Task: estimate the HSE06 ΔSCF on r2SCAN geometries result for N incorporated on the Si sublattice in zinc-blende Si0.5Ge0.5 (an ordered alloy, charge +1, atom: Si with 4 Ge at 2.39 to 2.45 Å, 3.8 Å from the defect) (remark: such values missed their lab check; one k-point can split like atoms by about 0.3 eV; the frozen core may make Si's shifts 10 to 20% too large).
Answer: Si 2p core-level binding energy shift from the defect-free crystal 0.28 eV

Q: What does ωB97M-V/SMD//B3LYP-D4 with no outer waters give for the aqueous [Si(C4H4O5)(OH)2(H2O)] complex (trigonal bipyramidal, singlet, ligand bound by 1 alcohol O and 1 carboxyl O, protonated at carboxyl O; ligand, in any protonation state: L-malate)?
A: The Wiberg bond order from Si to the ligand's alcohol O is 0.68, the Wiberg bond order between silicon and the coordinated carboxyl oxygen is 0.51, the Wiberg bond index (WBI) between Si and the hydroxo ligand is 0.75 and the Wiberg bond index for Si–O(aqua) is 0.33.

Q: What does r2SCAN+SOC + Boltzmann transport with a constant relaxation time give for BaIrGe3 (I4mm) (r2SCAN structure) (remark: the same calculation in r2SCAN missed its lab check on Hall coefficients for a constant mean free path; the mean Hall coefficient's sign depends on the scattering that is assumed)?
A: The low-field Hall coefficient R0 for H ∥ a at T = 295 K is 2.58 ×10⁻¹⁰ m³/C, the ordinary weak-field Hall coefficient at 295 K with the field along the c axis (negative for electron-like carriers) is 5.51 ×10⁻¹⁰ m³/C and the direction-averaged ordinary low-field Hall coefficient RH at 295 K (negative for electrons) is 3.56 ×10⁻¹⁰ m³/C.

Q: What does B2GP-PLYP-D3(BJ)//ωB97X-D3(BJ) give for dissociative electron attachment to gas-phase SiFCl yielding SiF⁻ + Cl (remark: not checked against measurements)?
A: The thermochemical reaction threshold ΔE(0 K) is 3.81 eV.